Computed values

Compound  Symmetry  Case  Method  Remark  me* [mₑ]
Ga3AlAs3Sb  Cm  uniaxial strain ε = -0.8% along [001]  LDA  doubtful: the gap is so narrow that the bands may be inverted  0.03